Simulation summary

TiI2Cl in Amm2 | r2SCAN+U+rVV10 shifted to the HSE06 gap | long-wavelength limit of the optical refractive index n_∞ 2.19 | clamped-ion dielectric permittivity ε(∞) 4.79 | real refractive index (589 nm) 2.39 | birefringence in the long-wavelength limit 0.188 | birefringence at 589 nm 0.268 | photon energy hν at the 1 per micron onset of direct absorption 2.28 eV
La₁₂ZnAl₃ in P4/mmm, tetragonal | r²SCAN | imaginary part of the interband dielectric function at 3 eV 8.3 | imaginary part of the interband dielectric function at 5 eV 6.7
La₆CoCu₂ in P2₁/c, monoclinic | r²SCAN | Bader partial charge averaged over La sites 0.78 e | Bader partial charge averaged over Co sites -1.50 e | Bader partial charge averaged over Cu sites -1.60 e
Hg₂CdTe₂S in Cmc2₁, orthorhombic | HSE06 | calculated band gap 0.7 eV
Np2Ni2In in P4/mbm | r²SCAN | magnetization M 0.0 μ_B/atom
Cu6AsSe2 in C2/c | r²SCAN | number of 4p electrons per selenium atom in filled states 4.8 | centre of gravity of the occupied Se 4p states with respect to the Fermi energy -3.95 eV
CaMgPt2P2 in Pmc21 | r²SCAN | Bader partial charge averaged over Ca sites 1.44 e | Bader partial charge averaged over Mg sites 1.67 e | Bader partial charge averaged over Pt sites -0.88 e | Bader partial charge averaged over P sites -0.67 e
Cs₂PtPa₃O₁₂ in R3̄m, rhombohedral | r²SCAN | energy separation to the next valence band of the same spin 0.04 eV
LuTl₃ in Pm3̄m, cubic | r²SCAN | minimum lutetium–thallium bond distance d_min 3.32 Å
Sc3I7Br in P3m1 | r2SCAN+rVV10 | minimum scandium–bromine bond distance d_min 2.77 Å | minimum scandium–iodine bond distance d_min 2.88 Å
Ti₃CTe₃ in P2₁/m, monoclinic | r2SCAN+rVV10 | minimum titanium–carbon bond distance d_min 2.09 Å | minimum titanium–tellurium bond distance d_min 2.66 Å
HfZrAs2 in P63mc | r²SCAN | CIELAB lightness 75 | CIELAB a* 3 | CIE b* 11 | colour coordinate C* (CIELAB) 11